Simulation summary

- Sr4SnI4 (C2/m), 119Sn Mössbauer spectrum: r²SCAN+rVV10 isomer shift against CaSnO3 or SnO2 (Sn) 1.85 mm/s, quadrupole splitting (Sn) 0.31 mm/s, field gradient Vzz (Sn) 3.23 ×10²¹ V/m², field gradient's asymmetry (Sn) 0.98
- monoclinic SnH₅C₂PO₃ (Cc), Sn-119 Moessbauer spectrometry: r²SCAN+rVV10 isomer shift against CaSnO3 or SnO2 (Sn) 3.21 mm/s, quadrupole splitting (Sn) 2.13 mm/s, field gradient Vzz (Sn) -25.6 ×10²¹ V/m², field gradient's asymmetry (Sn) 0.19
- triclinic AuSnF₆ (P1̄), Sn-119 Moessbauer spectrometry: r²SCAN+rVV10 isomer shift against CaSnO3 or SnO2 (Sn) -0.19 mm/s, quadrupole splitting (Sn) 1.19 mm/s, field gradient Vzz (Sn) -14.3 ×10²¹ V/m², field gradient's asymmetry (Sn) 0.05
- Cs2Np2SnSe6 (C2/m), 119Sn Mössbauer spectrum: r²SCAN+rVV10 isomer shift against CaSnO3 or SnO2 (Sn) 3.83 mm/s, quadrupole splitting (Sn) 0.13 mm/s, field gradient Vzz (Sn) -1.54 ×10²¹ V/m², field gradient's asymmetry (Sn) 0.39
- In6Ga5Sn (C2/m), 119Sn Mössbauer spectrum: DFT (r2SCAN) isomer shift against CaSnO3 or SnO2 (Sn) 2.63 mm/s, quadrupole splitting (Sn) 0.97 mm/s, field gradient Vzz (Sn) -11.3 ×10²¹ V/m², field gradient's asymmetry (Sn) 0.51
- orthorhombic Ca₂Ir₂Sn (Immm), Sn-119 Moessbauer spectrometry: DFT (r2SCAN) isomer shift against CaSnO3 or SnO2 (Sn) 1.68 mm/s, quadrupole splitting (Sn) -1.93 mm/s, field gradient Vzz (Sn) 21.4 ×10²¹ V/m², field gradient's asymmetry (Sn) 0.73
- hexagonal Ti₅Sn₃S (P6₃/mcm), Sn-119 Moessbauer spectrometry: DFT (r2SCAN) isomer shift against CaSnO3 or SnO2 (Sn) 1.72 mm/s, quadrupole splitting (Sn) -1.31 mm/s, field gradient Vzz (Sn) 14.0 ×10²¹ V/m², field gradient's asymmetry (Sn) 0.89
- Ti12Al3Sn (Pmmm), 119Sn Mössbauer spectrum: DFT (r2SCAN) isomer shift against CaSnO3 or SnO2 (Sn) 1.51 mm/s, quadrupole splitting (Sn) -0.14 mm/s, field gradient Vzz (Sn) 1.71 ×10²¹ V/m², field gradient's asymmetry (Sn) 0.27
- Au4SnSb2 (C2/c), 119Sn Mössbauer spectrum: DFT (r2SCAN) isomer shift against CaSnO3 or SnO2 (Sn) 2.51 mm/s, quadrupole splitting (Sn) -1.15 mm/s, field gradient Vzz (Sn) 13.2 ×10²¹ V/m², field gradient's asymmetry (Sn) 0.52
- tetragonal Ag₉In₂Sn (P4/mmm), Sn-119 Moessbauer spectrometry: DFT (r2SCAN) isomer shift against CaSnO3 or SnO2 (Sn) 2.11 mm/s, quadrupole splitting (Sn) -0.12 mm/s
- orthorhombic BaPt₂Sn (Pmmn), Sn-119 Moessbauer spectrometry: DFT (r2SCAN) isomer shift against CaSnO3 or SnO2 (Sn) 1.48 mm/s, quadrupole splitting (Sn) -0.81 mm/s, field gradient Vzz (Sn) 9.53 ×10²¹ V/m², field gradient's asymmetry (Sn) 0.44
- tetragonal TiTaSn (I4/mmm), Sn-119 Moessbauer spectrometry: DFT (r2SCAN) isomer shift against CaSnO3 or SnO2 (Sn) 1.67 mm/s, quadrupole splitting (Sn) 0.40 mm/s, field gradient Vzz (Sn) -4.84 ×10²¹ V/m², field gradient's asymmetry (Sn) 0.00
- Nb4GaSnC2 (P-6m2), 119Sn Mössbauer spectrum: DFT (r2SCAN) isomer shift against CaSnO3 or SnO2 (Sn) 1.94 mm/s, quadrupole splitting (Sn) 2.11 mm/s, field gradient Vzz (Sn) -25.4 ×10²¹ V/m², field gradient's asymmetry (Sn) 0.00
- monoclinic Ba₂Pt₆GaSn (C2/m), Sn-119 Moessbauer spectrometry: DFT (r2SCAN) isomer shift against CaSnO3 or SnO2 (Sn) 1.52 mm/s, quadrupole splitting (Sn) 1.36 mm/s, field gradient Vzz (Sn) -16.4 ×10²¹ V/m², field gradient's asymmetry (Sn) 0.04
- monoclinic Nb₈Sn₂Ge (C2/m), Sn-119 Moessbauer spectrometry: DFT (r2SCAN) isomer shift against CaSnO3 or SnO2 (Sn) 1.49 mm/s, quadrupole splitting (Sn) -0.15 mm/s, field gradient Vzz (Sn) 1.73 ×10²¹ V/m², field gradient's asymmetry (Sn) 0.40
- orthorhombic SrAu₅Sn₂ (Immm), Sn-119 Moessbauer spectrometry: DFT (r2SCAN) isomer shift against CaSnO3 or SnO2 (Sn) 1.92 mm/s, quadrupole splitting (Sn) -0.89 mm/s, field gradient Vzz (Sn) 10.4 ×10²¹ V/m², field gradient's asymmetry (Sn) 0.44